Simulation summary

Crystal	Symmetry	Functional	Remark	Total magnetic moment per atom [μB per atom]
ZnNi$_2$O$_4$	I4$_1$/a, no. 88	DFT-PBEsol	the magnetic order is undecided	0.29